First-principles data

Calculations on Ti2PdRhZn2In2 (P-4m2) with r²SCAN yield a crystal density of 8.583 g cm⁻³, an average nearest-neighbor distance of 2.737 Å, a cell parameter a of 4.505 Å, a cell length c of 6.344 Å and an average Rh-site bond length (8 nearest neighbors) of 2.744 Å.

With HSE, we obtain for Ga₂CaB₂O₇ (R32, No. 155) (at a pressure of 2 GPa) a theoretical Eg^dir of 5.892 eV.